Nb₃Al₅ in Pmmm, neutral Al vacancy (site 1 of 4), Nb-rich limit, 32-atom supercell by RPBE (remark: doubtful: it includes the strain energy of another functional's geometry) → formation energy 1.71 eV
Th2Ga in I4/mcm, neutral Ga vacancy, 24-atom cell, Th-rich by r2SCAN → formation energy 0.69 eV
ordered NaAlSi₀.₅Ge₀.₅ in P4mm, neutral Al vacancy, 24-atom cell, μ_i = μ_i(pure element) by LDA (remark: doubtful: it includes the strain energy of another functional's geometry) → formation energy 1.53 eV
L11 NiCu in R3̄m, neutral H in an interstitial position, Cu-rich limit, 32-atom supercell by SevenNet-0 (machine-learned potential) → formation energy -0.03 eV